First-principles data

CdCu2Se4Si in P-42m, tetragonal / HSE06 / computed band-gap energy 1.17 eV
Co2Fe in P4/mmm, tetragonal / r²SCAN / CIELAB a* − b* 3.6
SSi in Pnma, orthorhombic / HSE06 / computed band-gap energy 0.00 eV
ZnFeF4 in Cmmm, start: r²SCAN+U / spin-polarised G0W0 from r2SCAN+U / energy separation from the CBM up to the lowest empty d state in one-shot GW on r2SCAN+U 2.23 eV
ordered In0.75Al0.25P in P-43m, cubic / an optimally tuned hybrid (PBE-based) / tuned short-range Fock exchange fraction α 23.2 % / spread of the Wannier function used for tuning 3.41 Å²
CCoTm in P4_2/mmc, tetragonal / r2SCAN+rVV10 (remark: 4f levels left out) / computed band-gap energy 0.00 eV
3R-CaGe2 in R-3m, (10-14) surface / r2SCAN+rVV10 / E_surf 0.97 J/m2
AsIrLa in I4_1md, tetragonal / r²SCAN / unscreened plasma frequency ω_p from the r²SCAN functional 3.06 eV / ρ(300 K) for 8 nm × 8 nm wire from r2SCAN 120.1 micro-ohm cm / r2SCAN electron-phonon resistivity at 77 K in the Ziman approximation 23.43 micro-ohm cm / Drude scattering time τ at 300 K 4.71 fs / r2SCAN relative temperature coefficient of the electron-phonon resistivity, d(ln ρ)/dT, at 300 K 0.344 % per K / resistivity anisotropy ρ_max/ρ_min (r2SCAN) 1.12
BeCu2GeTe4 in I-4, tetragonal / HSE06 / computed minimum direct band gap 1.11 eV / ρ_calc 5.80 g/cm^3 / energy relative to competing phases -8 meV atom⁻¹
Ba2In2O5 in Ima2 / r2SCAN+rVV10 / net magnetization 0.00 μB per atom
Ag3AsS4 in Pmn2_1, orthorhombic / HSE06, on the structure from r2SCAN, of the electrons alone, at long wavelengths / HSE06 birefringence 0.057 / n (HSE06) 2.524
SmMn6Sn6 in P6/mmm / r²SCAN / ΔE_f -0.20 eV atom⁻¹